{"compound": "ZrSe3", "system": "sheet", "method": "PBEsol", "EA [eV]": 5.00}
{"compound": "Zn2NI", "system": "2D form", "method": "LAK", "remark": "doubtful", "EA [eV]": 3.65}
{"compound": "Sc2Pb2S5", "system": "2D form", "method": "PBEsol", "EA [eV]": 5.66}
{"compound": "InGaS2", "system": "sheet", "method": "PBE", "remark": "doubtful", "EA [eV]": 4.44}
{"compound": "PtSe2", "system": "2D form, on the lattice of PtS2", "method": "HSE06@PBE", "EA [eV]": 4.12}
{"compound": "MnP2GeS6", "system": "sheet", "method": "PBE", "EA [eV]": 4.51}
{"compound": "GeSb2Se2Te2", "system": "2D form, +1.5% uniaxial strain along a shortest lattice vector, other dimensions held", "method": "rVV10", "remark": "doubtful", "EA [eV]": 5.74}
{"compound": "SnSe", "system": "2D form, +1.5% biaxial strain in its plane", "method": "PBE", "EA [eV]": 3.59}